Compound	Symmetry	Method	Volume [Å³ per atom]
Ag₃AuSb₄Te₄	Cm	DFT (r2SCAN)	28.9
FeSN	Pmn21	DFT (r2SCAN)	10.3
Au2MgSiS3Se	Cm	DFT (r2SCAN)	22.4
AsGeHgP	Cc	DFT (PBEsol)	23.7
CoPt2	I4/mmm	DFT (r2SCAN)	14.0
HfNiPd	I4mm	SevenNet-0 (machine-learned potential)	15.8
In2AlGa5B2P10	Cm	DFT (PBEsol)	19.4
Ge₆Ir₄La	I4̄2m	PET-OMat-S (machine-learned potential)	18.6